formula & space group & theory & V/N [Å³ per atom] \\
\hline
Ti2HfVN4 & R3m & DFT-r2SCAN & 9.8 \\
Fe3Co4Ge2 & P-3m1 & DFT-PBEsol & 11.2 \\